compound & space group & system & theory & result \\
\hline
Y2Ru & I4/mcm & (310) surface & PBE & vacuum work function 2.84 eV \\
Cs1 H6 K1 Si2 & R-3m & - & r2SCAN+U ΔSCF estimate, scaled to measurement (by force constants at a structure that a learned potential relaxed and DFT didn't) & Eu²⁺ 5d-4f PL energy (est.) 2.19 eV \\
BN: monolayer hexagonal BN with 1 C and 1 O added, and 3 B removed, structure 38be5b & - & - & PBEsol & energy relative to the starting structure -9.69 eV \\
CH$_{2}$(CN)$_{2}$ model & - & - & r2SCAN-D4 & lattice binding energy 80.0 kJ mol⁻¹; molar volume 52.8 cm³/mol; density ρ 1.25 g/cm³ \\